DFT results

Task: estimate the DFT (LDA) result for tetragonal NaZn₂Ga₂ (I4/mmm).
Answer: density of states within about 0.2 eV of the Fermi energy 0.414 states/eV per atom

Q: What does TPSS give for tetragonal PdNiZn₂ (P4/mmm) (+1.6% axial strain in the [110] direction)?
A: The density of states within about 0.2 eV of the Fermi energy is 0.382 states/eV per atom and the Fermi velocity averaged over the Fermi surface is 6.263 10⁵ m/s.

Task: estimate the DFT (r2SCAN) result for trigonal TaGeSi (P3₂12).
Answer: density of states within about 0.2 eV of the Fermi energy 0.329 states/eV per atom

Q: What does DFT (LDA) give for tetragonal Mn₂CoPd (P4/mmm) (-1% axial strain in the [001] direction)?
A: The density of states within about 0.2 eV of the Fermi energy is 0.663 states/eV per atom, the Fermi velocity averaged over the Fermi surface is 3.032 10⁵ m/s, the spin polarization near the Fermi level is 45.32 % and the largest on-site spin moment is 3.366 Bohr magnetons.

Q: What does DFT (r2SCAN) give for tetragonal Mo₂Pt₂Cu (I4mm)?
A: The density of states within about 0.2 eV of the Fermi energy is 0.527 states/eV per atom.

Q: What does DFT (PBEsol) give for monoclinic ZrTa₂W₂Cr (C2/m)?
A: The density of states within about 0.2 eV of the Fermi energy is 0.501 states/eV per atom.

Q: What does DFT (r2SCAN) give for rhombohedral CoFe (R-3m)?
A: The density of states within about 0.2 eV of the Fermi energy is 0.759 states/eV per atom, the Fermi velocity averaged over the Fermi surface is 3.608 10⁵ m/s, the spin polarization near the Fermi level is -67.17 % and the largest on-site spin moment is 2.744 Bohr magnetons.
Measurements on Fe0.5Co0.5 (B2, Pm-3m) find an ordered moment of 3 μB (for Fe, ordered alloy, approximate value, polarised neutron diffraction).

Q: What does DFT (LDA) give for trigonal TaWS₂Se₂ (P3m1) (-4.5% biaxial (0001) strain at constant perpendicular cell length)?
A: The density of states within about 0.2 eV of the Fermi energy is 0.520 states/eV per atom.

Task: estimate the DFT (PBEsol) result for orthorhombic FeCoB (Ima2) (ε_biax = +1.5% in the (001) plane).
Answer: density of states within about 0.2 eV of the Fermi energy 0.734 states/eV per atom, spin polarization near the Fermi level -25.69 %, largest on-site spin moment 1.985 Bohr magnetons, strain energy 5.357 meV per atom and average in-plane normal stress (+ tensile, − compressive) 6.720 GPa

Q: What does DFT (PBEsol) give for Ru6AgNi (P-6m2)?
A: The density of states within about 0.2 eV of the Fermi energy is 1.521 states/eV per atom.

Task: estimate the DFT (r2SCAN) result for L12 scandium trialuminide (Pm-3m) (ε_biax = +1.5% in the (001) plane).
Answer: density of states within about 0.2 eV of the Fermi energy 0.304 states/eV per atom, Fermi velocity averaged over the Fermi surface 7.824 10⁵ m/s, strain energy 4.966 meV per atom and average in-plane normal stress (+ tensile, − compressive) 3.022 GPa

Q: What does r²SCAN+D3(BJ) give for tetragonal MgCu₂ (I4/mmm)?
A: The density of states within about 0.2 eV of the Fermi energy is 0.319 states/eV per atom and the Fermi velocity averaged over the Fermi surface is 10.41 10⁵ m/s.

Task: estimate the vdW-DF-C09 result for hexagonal NiTe (nickel(II) telluride) (P6₃/mmc) (constrained to the CrTe lattice).
Answer: density of states within about 0.2 eV of the Fermi energy 0.872 states/eV per atom and largest on-site spin moment 0.000 Bohr magnetons

Task: estimate the r²SCAN+SOC result for YTaSe2Te2 (P-6m2).
Answer: density of states within about 0.2 eV of the Fermi energy 0.770 states/eV per atom

Q: What does DFT (PBE) give for TiMoH (Cm)?
A: The density of states within about 0.2 eV of the Fermi energy is 0.751 states/eV per atom and the Fermi velocity averaged over the Fermi surface is 3.411 10⁵ m/s.

Task: estimate the DFT (PBE) result for tetragonal CoNiCuAl (P4mm).
Answer: density of states within about 0.2 eV of the Fermi energy 0.841 states/eV per atom, spin polarization near the Fermi level -51.61 % and largest on-site spin moment 1.504 Bohr magnetons